Q: What does r²SCAN give for Li₃Ce₂YSe₆ (C2/m, No. 12)?
A: The EFG Vzz (Y) is 0.50 ×10²¹ V/m² and the EFG asymmetry (Y) is 0.08.